Calculated properties

Task: estimate the PBEsol result for Ir substituting for Pd in Pd (Fm-3m) (1 in 27).
Answer: substitution energy 0.49 eV

Task: estimate the LDA result for the (100) surface of Al4 Ti1 (C2/m, No. 12) (10.8 Å thin film) (remark: doubtful: it includes the strain energy of another functional's geometry).
Answer: surface energy 1.59 J/m²

Q: What does LDA give for a Pb_{Li} center in ilmenite-type LN (1 of 8 replaced)?
A: The calculated widest gap near the Fermi level is 2.482 eV and the calculated gap between filled and empty levels is 0.000 eV.
Experiment gives undoped LiNbO3 (R3c) an optical gap of 3.78 eV (single crystal, indirect, non-reduced crystal, optical absorption).

Task: estimate the r2SCAN result for a Ge_{P} center in In1 P2 S7 Tl1 (C2, No. 5) (1 of 6 replaced) (remark: doubtful: it includes the strain energy of another functional's geometry).
Answer: substitution energy 1.07 eV

Q: What does PBEsol give for Bi substituting for Hg (next to 4 S) in Hg4S3Te (P-4m2) (6.25% Bi)?
A: The lattice constant a is 4.337 Å, the lattice constant c is 12.02 Å, the mean distance from the doped site to its 4 nearest neighbours is 2.717 Å and the change in volume per atom is 2.285 %.

Q: What does HSE06 give for the (001) surface of Ge2 O6 Ti1 (C2, No. 5) (11.6 Å thin film)?
A: The ionization potential is 9.54 eV.

Task: estimate the PBE0@PBE result for a sheet of β-gallium monosulfide (4L).
Answer: calculated smallest direct gap 3.429 eV
In the lab, bulk GaS (P63/mmc) shows a smallest direct gap of 2.83 eV (single crystal, 298 K, peak position, possibly excitonic, reflection peak).

Q: What does PBE give for a Ba_{K} center (12-fold site) in K5 Sb3 Sr2 (Fmmm, No. 69) (1 of 15 replaced)?
A: The calculated widest gap near the Fermi level is 0.461 eV and the calculated gap between filled and empty levels is 0.000 eV.

Task: estimate the PBE result for Li (Fm-3m).
Answer: density of states within about 0.4 eV of the Fermi level 0.494 states/eV per atom

Q: What does PBE give for a sheet of Bi1 Ga1 Ge1 Se4?
A: The ionization potential is 5.33 eV.

Q: What does PBE give for the (100) surface of Al2 As3 Ga1 (I-4m2, No. 119) (4.1 Å thin film)?
A: The ionization potential is 5.51 eV.

Task: estimate the PBEsol result for a (001) film of Au1 Sn4 (~10 Å thick, outermost Sn replaced by Sb).
Answer: work function 4.29 eV

Q: What does PBEsol give for the (311) surface of Nb (Im-3m) (5.0 Å film)?
A: The density of states within about 0.2 eV of the Fermi level is 1.323 states/eV per atom.

Task: estimate the LDA result for a Cl_{Se} center (site 4 of 5) in ordered MoS0.5Se1.25Te0.25 (P3m1, No. 156) (dopant: Cl, 6.67%).
Answer: calculated gap between filled and empty levels 0.000 eV

Task: estimate the PBE+D3 result for a neutral V_{F} center in cubic potassium silicofluoride (36-atom host supercell).
Answer: net spin moment of the cell 1 μB and largest spin moment on one atom 0.754 μB

Task: estimate the PBE result for the (110) surface of NaLaS2 (I41/amd) (4.1 Å film).
Answer: electron affinity 1.72 eV

Task: estimate the PBEsol result for a Sb_{Ni} center in rock-salt nickel monoxide (1 of 16 replaced) (remark: not the ground state).
Answer: lattice constant a 4.193 Å, mean distance from the doped site to its 6 nearest neighbours 2.060 Å and change in volume per atom 5.986 %

Q: What does r2SCAN give for Ba substituting for K in KPd2O3 (R-3m) (1 in 8)?
A: The lattice constant a is 6.159 Å, the lattice constant c is 18.28 Å, the mean distance from the doped site to its 6 nearest neighbours is 2.692 Å and the change in volume per atom is 0.500 %.

Q: What does LDA give for a sheet of Zr2SnPtS8 (C2/m) (1 layer)?
A: The electron affinity is 5.72 eV.

Task: estimate the PBE result for Si1 Ta1 (P63/mmc, No. 194) (remark: doubtful: it includes the strain energy of another functional's geometry).
Answer: formation energy 0.28 eV per atom

Q: What does PBE give for ordered In0.25Al0.25Ga0.5P (Cm, No. 8)?
A: The shortest distance between two atoms is 2.365 Å.

Q: What does AM05 give for a Ge_{Si} center (next to 2 Co, 2 Ni and 6 Si) in Co1 Ni3 Si8 (Cmmm, No. 65) (dopant: Ge, 12.5%)?
A: The density of states within about 0.4 eV of the Fermi level is 0.223 states/eV per atom.

Q: What does PBEsol give for a neutral F_{i} center in F4 Mn1 Ni1 (Cmmm, No. 65) (24-atom host supercell)?
A: The largest shift of a host atom is 0.705 Å.

Q: What does AM05 give for the (10-10) surface of Ga2 In1 P3 (P63mc, No. 186) (10.2 Å thin film) (remark: doubtful: it includes the strain energy of another functional's geometry)?
A: The surface energy is 0.60 J/m².

Q: What does PBE+D3 give for S1 Sb2 Se1 Te1 (R3m, No. 160)?
A: The calculated band gap is 0.42 eV.

Q: What does PBEsol give for an Al_{In} center in In1 Sn1 (Pm-3m, No. 221) (1 of 16 replaced) (remark: doubtful)?
A: The density of states within about 0.4 eV of the Fermi level is 0.430 states/eV per atom.

Task: estimate the PBE result for the (010) surface of Au1 Ga1 (Pnma, No. 62) (3.7 Å thin film).
Answer: surface energy 0.70 J/m²

Q: What does r2SCAN give for a neutral V_{H} center in strontium dihydride (Fm-3m, No. 225) (24-atom host supercell) (remark: doubtful: the moment doesn't fit the electron count, so bands are partly filled on this k-mesh)?
A: The net spin moment of the cell is 0.760 μB and the largest spin moment on one atom is 0.021 μB.

Q: What does PBEsol give for the (010) surface of ordered Hf0.5Zr0.5O2 (P21/m, No. 11) (7.2 Å thin film)?
A: The ionization potential is 6.04 eV.

Q: What does r2SCAN give for the (111) surface of antifluorite Rb2S (Fm-3m) (4.5 Å film)?
A: The surface energy is 0.18 J/m².

Q: What does PBE give for the (11-20) surface of ferroelectric lithium metatantalate (10.4 Å thin film)?
A: The ionization potential is 6.64 eV.

Q: What does TPSS give for the (0001) surface of akimotoite (magnesium metasilicate) (4.6 Å thin film) (remark: doubtful: it includes the strain energy of another functional's geometry)?
A: The surface energy is 1.07 J/m².